Calculated properties

| Formula | Space group | Case | Theory | Remark | Ionization potential (IP) [eV] | expt. |
|---|---|---|---|---|---|---|
| Mg2AgInS4 | Cm | (010) surface, 6.1 Å film | r2SCAN+D4 | - | 5.46 | - |
| InGaSe2 | P3m1 | two-dimensional (2D) nanosheet, N = 2 layers | rev-vdW-DF2 | - | 5.84 | - |
| PbClBr (001) surface | Pnma | thickness t = 13.7 Å | HISS | - | 7.71 | - |
| RbKZn2P2 (11-20) surface | P-3m1 | thickness t = 6.1 Å | HSE12 | - | 4.37 | - |
| RbCaCO3F (11-20) surface | P-6m2 | thickness t = 10.2 Å | DFT (r2SCAN) | - | 5.79 | - |
| CaBi2O4 (110) surface | C2/m | thickness t = 13.3 Å | SOGGA | - | 5.53 | - |
| Li6S2Se | I4/mmm | (101) surface, 15.8 Å film | DFT (PBEsol) | - | 5.04 | - |
| zinc metagermanate (001) surface | Pnma | thickness t = 10.0 Å | DFT (r2SCAN) | - | 7.31 | - |
| lead monosulfide (010) surface | P21/m | thickness t = 6.0 Å | DFT (r2SCAN) | - | 5.45 | PbS (Fm-3m): ionisation energy = 5 eV (photoemission threshold) |
| SrMg5P4 (11-20) surface | P-3m1 | thickness t = 8.4 Å | DFT (PBEsol) | - | 4.34 | - |
| In2PAs (100) surface | Pmn21 | thickness t = 6.3 Å | DFT (r2SCAN) | - | 5.26 | - |
| NiAlS2 | I-42d | (110) surface, 3.7 Å film | HSEsol | doubtful: this k-mesh is coarse for a metal | 6.33 | - |
| ScSe2 | - | Y substituting for Sc in a sheet, 1 in 12 | DFT (r2SCAN) | - | 6.33 | - |
| MgAu2F8 | C2/m | two-dimensional (2D) nanosheet, N = 2 layers | rVV10 | - | 8.24 | - |
| ZrMo2SiC4 (11-20) surface | P3m1 | thickness t = 3.4 Å | HISS+SOC | - | 3.69 | - |
| tin sesquiselenide (010) surface | Pnma | thickness t = 6.0 Å | DFT (r2SCAN) | doubtful: the cells may differ in a second way, such as a distortion that only some of them made, so their differences needn't come from the stated change | 5.93 | - |